First-principles data

DFT (r2SCAN) run on BaAg2MgF6 [P21/c] finished: average Bader charge of Ag = 0.76 e, average Bader charge of Ba = 1.70 e, average Bader charge of Mg = 1.79 e, average Bader charge of F = -0.83 e
DFT (r2SCAN) run on Y₃Al₄Sn₂ [C2/m, monoclinic] finished: average Bader charge of Y = 1.54 e, average Bader charge of Sn = -2.23 e
DFT (r2SCAN) run on YScAuZn [F4̄3m, cubic] finished: average Bader charge of Y = 1.66 e, average Bader charge of Sc = 1.55 e, average Bader charge of Au = -2.12 e, average Bader charge of Zn = -1.08 e
DFT (r2SCAN) run on Th₃Pd₄ [R3̄, rhombohedral] finished: average Bader charge of Th = 1.67 e, average Bader charge of Pd = -1.25 e
DFT (r2SCAN) run on Hf₃Zr₃FeAl₂ [P6̄2m, hexagonal] finished: average Bader charge of Hf = 0.78 e, average Bader charge of Zr = 0.92 e, average Bader charge of Fe = -2.17 e, average Bader charge of Al = -1.46 e
DFT (r2SCAN) run on Rh2CuAl3 [P4/mmm] finished: average Bader charge of Rh = -2.23 e, average Bader charge of Cu = -1.34 e, average Bader charge of Al = 1.93 e
DFT (r2SCAN) run on Sc₂Ru₅AlB₂ [P4/mbm, tetragonal] finished: average Bader charge of Sc = 1.59 e, average Bader charge of Ru = -0.86 e, average Bader charge of Al = 1.77 e, average Bader charge of B = -0.33 e
r²SCAN+U+rVV10 run on Cs₃TiCl₆ [C2/c, monoclinic] finished: average Bader charge of Cs = 0.87 e, average Bader charge of Ti = 1.94 e, average Bader charge of Cl = -0.76 e
DFT (r2SCAN) run on Pd₄Cu₃Zn₂ [P3̄m1, trigonal] finished: average Bader charge of Pd = -0.36 e, average Bader charge of Cu = 0.16 e, average Bader charge of Zn = 0.49 e
DFT (r2SCAN) run on BaMg₉Pt₂ [I4₁/amd, tetragonal] finished: average Bader charge of Ba = 1.09 e, average Bader charge of Mg = 0.98 e, average Bader charge of Pt = -4.96 e
DFT (r2SCAN) run on Fe₃Rh₂ [P4/mmm, tetragonal] finished: average Bader charge of Fe = 0.45 e, average Bader charge of Rh = -0.68 e
DFT (r2SCAN) run on MgAgAu₂ [Pmmn, orthorhombic] finished: average Bader charge of Mg = 1.64 e, average Bader charge of Ag = -0.10 e, average Bader charge of Au = -0.77 e
r²SCAN+rVV10 run on C₄O₄N₄Cl₂ [P2₁/c, monoclinic] finished: average Bader charge of C = 0.69 e, average Bader charge of O = -0.42 e, average Bader charge of N = -0.24 e, average Bader charge of Cl = -0.08 e
DFT (r2SCAN) run on Ir₂HfAl [P4/mmm, tetragonal] finished: average Bader charge of Ir = -1.97 e, average Bader charge of Hf = 1.74 e, average Bader charge of Al = 2.21 e
r²SCAN+rVV10 run on Tl₄CePu₃S₈ [R3̄m, rhombohedral] finished: average Bader charge of Tl = 0.59 e, average Bader charge of Ce = 1.85 e, average Bader charge of Pu = 1.81 e, average Bader charge of S = -1.21 e
r²SCAN+rVV10 run on ZrCl [R3̄m, rhombohedral] finished: average Bader charge of Zr = 0.73 e, average Bader charge of Cl = -0.73 e